Simulation summary

Formula; Space group; Method; Remark; InAl₃As₂Sb₂–InAl₃P₂Sb₂ mixing energy (Cm endmembers as reference) [meV per atom]
InAl₃AsPSb₂; No. 8; PBEsol+SOC; doubtful: it includes the strain energy of another functional's geometry; 4.854